At the SevenNet-0 (machine-learned potential) level, AlNbO4 (space group Pbcn) shows a formation energy of -2.77 eV per atom.

At the GGA-PBE level, ordered Mg0.5Zn0.5GeO3 (space group R3) shows an electron effective mass of 0.27 m0.

At the DFT-LDA level, ordered HfSTe0.5Se0.5 (space group P-1) (remark: doubtful: the gap is so narrow that the bands may be inverted) shows a hole effective mass (harmonic mean over directions) of 0.360 m0.

According to GGA-PBEsol, the (1 1 0) surface plane of B1 zirconium nitride (film thickness 13.0 Å) has an E_vac − E_F of 2.98 eV. As measured, ZrN (Fm-3m) has a work function of 3.9 eV.

According to GGA-PBE, the (1 0 0) surface plane of Ni3Fe (space group Pmmn) (film thickness 6.0 Å) has a D(E) averaged from about 0.2 eV below to about 0.2 eV above E_F of 1.150 states/eV per atom, a spin polarization near the Fermi level of -70.80 % and a max. atomic spin moment m_s of 2.992 μB.

At the RPBE level, the (1 0 0) surface plane of HfCoNiSi2 (space group I-4m2) (film thickness 3.7 Å) shows an E_vac − E_F of 4.09 eV.

At the DFT-LDA level, the (1 1 1) surface plane of Sr2CoH6 (space group Fm-3m) (film thickness 4.3 Å) (remark: doubtful: it includes the strain energy of another functional's geometry) shows a surface energy γ of 0.74 J/m².

At the MACE-MPA-0 (machine-learned potential) level, ordered In0.2Ga0.8P (space group R3m) shows an arithmetic mean of the Voigt and Reuss shear moduli of 38.85 GPa, a Hill Young's modulus E_H of 99.60 GPa, an elastic tensor component C11 of 131.1 GPa, an elastic tensor component C12 of 49.50 GPa, an elastic tensor component C13 of 44.93 GPa and an elastic tensor component C33 of 144.2 GPa.

At the PBEsol+D3 level, a sheet of beta-gallium(II) sulfide (space group P63/mmc) (layer count 3) shows an ionisation energy of 5.75 eV. Measurements on GaS (P63/mmc) find an ionisation energy of 6.5 eV.

At the EAM (force field) level, AuCuAl4 (space group I422) shows an elastic tensor component C11 of 78.61 GPa, an elastic tensor component C12 of 89.15 GPa, an elastic tensor component C13 of 65.80 GPa, an elastic tensor component C33 of 98.30 GPa and an elastic tensor component C44 of -18.06 GPa.

At the PET-OMat-S (machine-learned potential) level, the (0 1 0) surface plane of CoFe (space group Cmmm) (film thickness 12.0 Å) shows a surface energy γ of 2.30 J/m².

According to PW91, the (0001) surface plane of beta-molybdenum disilicide (film thickness 8.8 Å) has a calculated E_g of 0.00 eV.